[r2SCAN+rVV10] Al0.75Sc0.25N:Zr with compensating cation vacancies, layered hexagonal with the layers fixed flat, cation-site fractions 6.25% Zr and 2.08% vacant, lattice-matched in plane to wurtzite (0001), biaxially strained by +3%, one SQS supercell (Al32Sc12Zr3N48) (remark: not checked against measurements): film energy relative to the wurtzite-type film = 61.3 meV per formula unit
[r2SCAN] layered hexagonal (held flat) AlN with Zn on 16.7% of the cation sites and Si on 16.7% of the cation sites, clamped to the wurtzite phase's (0001) plane at -2% biaxial strain, one quasi-random Al32Zn8Si8N48 cell (remark: not checked against measurements): film energy relative to the wurtzite-type film = 625.7 meV per formula unit